Simulation summary

At the DFT-LDA level, W4GeSi7 in P4mm, No. 99 (remark: doubtful: it includes the strain energy of another functional's geometry) shows an energy of formation of -0.36 eV/atom.

At the DFT (PBEsol) level, Ti2TaVC2 in Cm, No. 8 shows a longitudinal speed of sound in a polycrystal of 5.663 km/s, a transverse speed of sound in a polycrystal of 2.437 km/s and an elastic Debye temperature of 352.9 K.

At the HSEsol level, NaCuO in I4/mmm, No. 139 shows a theoretical smallest direct gap of 2.789 eV.

At the DFT (PBEsol) level, InAl3N4 in P3m1 (+1.6% biaxial strain in the (0001) plane) shows a volume of 11.9 Å³/atom.

According to HISS, Ga4NP2Sb in P3m1, No. 156 (uniaxial strain ε = -1% along [1-100]) has a volume of 19.4 Å³/atom.

At the DFT (PBEsol) level, Ta2WCN2 in Pm, No. 6 (with the lattice vectors of Ta2NbCN2) shows an electron-phonon coupling constant λ of 0.182 and an electrons' mean free path at 300 K of 17.86 nm.

According to PET-OMAD-S (machine-learned potential), MgCdZnO3 in P21/m has a lowest optical phonon at the zone centre (negative if imaginary) of 90.04 cm⁻¹, a mean lattice thermal conductivity at 300 K of 2.635 W/(m K) and a mean lattice thermal conductivity at 300 K with a single isotope of each element of 2.650 W/(m K).

At the HSE06 hybrid DFT level, Sc2AlN3 in P-3m1, No. 164 (+0.8% isotropic strain within the (0001) plane) shows a theoretical smallest direct gap of 3.018 eV.

According to PET-OMat-S (machine-learned potential), NaLiZnS2 in P3m1, No. 156 has an energy of formation of -1.09 eV/atom.

At the DFT (PBEsol) level, ScNaTe2 in R3m (remark: without LO-TO splitting) shows a top optical phonon of 251 cm-1.

At the HSE12s level, V3PdN in Pm-3m, No. 221 shows a volume of 11.6 Å³/atom.

At the r²SCAN+D4 level, Ag3SO4F in P-43m, No. 215 (uniaxial strain ε = -3% along [110]) shows an energy relative to the unstrained cell of 0.996 meV/atom and a uniaxial stress, positive in tension of -0.821 GPa.

At the r2SCAN meta-GGA level, LuYBi2 in C2/m shows a density of states within about 0.4 eV of the Fermi level of 0.125 states/eV per atom and a highest zone-centre vibration of the computed cell of 158.0 cm⁻¹.

According to r2SCAN meta-GGA, RbMg3ZnPAs2 in Pmm2, No. 25 has a mean electron mass of 0.26 m_e.

At the AM05 level, Ag4Cd2Si2Se7S in Pm, No. 6 shows a hole mass (harmonic mean over directions) of 0.412 m_e.

According to DD-r²SCANH, LiIrS2 in P-3m1, No. 164 has a theoretical band gap of 1.92 eV.

According to PET-OMAD-S (machine-learned potential), MgScAlHfN4 in P2/m has an energy of formation of -1.57 eV/atom.

According to AM05, ZnBiO2I in I4mm (remark: without LO-TO splitting) has a top optical phonon of 498 cm-1.

At the LMBJ level, Al4GeHfO10 in Amm2, No. 38 (under 10 GPa pressure) shows a theoretical smallest direct gap of 6.568 eV.

At the PET-OMAD-S (machine-learned potential) level, Y2CuAgSn in Amm2, No. 38 shows a bulk modulus of 76 GPa.

At the r2SCAN meta-GGA level, BaIrF6 in R-3m, No. 166 (+0.75% isotropic strain within the (11-20) plane) shows a net moment of 0.12 μB/atom.

According to r²SCAN-L, BaCa3Ir2Ag2N2 in Fmmm, No. 69 has an energy of formation of -0.57 eV/atom.

At the DFT-LDA level, RbTlIn2Cl4 in P2/m, No. 10 shows a bulk modulus of 27 GPa.

At the AM05 level, Cs3Li2I5 in Imm2, No. 44 (remark: doubtful: it relaxed to a cell whose proportions differ from the given one's by over 8%) shows a hole mass (harmonic mean over directions) of 0.975 m_e.

At the r²SCAN+rVV10 level, BaFeRhP2 in I-4m2, No. 119 (uniaxial strain ε = -0.5% along [001]) shows a density of states within about 0.2 eV of the Fermi level of 0.369 states/eV per atom, an energy relative to the unstrained cell of 0.152 meV/atom and a uniaxial stress, positive in tension of -0.555 GPa.

According to DFT (PBEsol), CuAuAgIn2 in P3m1 has an energy of formation of -0.05 eV/atom.

According to DFT-LDA, Ta2Al in P-62m has a density of states within about 0.2 eV of the Fermi level of 0.908 states/eV per atom.

According to DFT (PBEsol), CaY3Pt4Cd2 in C2 has a volume of 21.3 Å³/atom.

According to HISS, LaLuCu2O2Se2 in P4mm has a theoretical band gap of 2.62 eV.

At the MACE-MPA-0 (machine-learned potential) level, Zr2RuSi2 in Immm, No. 71 (remark: without LO-TO splitting) shows a top optical phonon of 405 cm-1.

At the r2SCAN meta-GGA level, Sr2PtSe in P4/mmm, No. 123 shows a volume of 30.0 Å³/atom.

At the rev-vdW-DF2 level, rutile VO2 (+0.75% isotropic strain within the (110) plane) shows a density of states within about 0.2 eV of the Fermi level of 0.538 states/eV per atom, a spin polarisation near the Fermi level of 93.28 % and a largest spin moment on one atom of 1.051 μB.